{"formula": "CaGeB3", "sg": "C2/m", "xc": "DFT-PBE", "magnetization M [μB/atom]": 0.00}
{"formula": "RuK2Cl6", "sg": "I4/mmm", "xc": "r²SCAN+rVV10", "magnetization M [μB/atom]": 0.00}
{"formula": "Mn2RuSbO6", "sg": "P1", "xc": "r²SCAN+U", "remark": "the magnetic order is undecided", "magnetization M [μB/atom]": 0.00}
{"formula": "AlGaCdTe4", "sg": "I-4", "xc": "r²SCAN+rVV10", "magnetization M [μB/atom]": 0.00}
{"formula": "InPd2Ca", "sg": "Fm-3m", "xc": "DFT-PBE", "magnetization M [μB/atom]": 0.00}
{"formula": "MgPt2Cu", "sg": "Fm-3m", "xc": "DFT-PBE", "magnetization M [μB/atom]": 0.00}
{"formula": "Fe2Li3O5", "sg": "C2/m", "xc": "PBE+U", "magnetization M [μB/atom]": 0.00}
{"formula": "TiTa3Nb2Sn2", "sg": "Pmm2", "xc": "DFT-PBE", "magnetization M [μB/atom]": 0.00}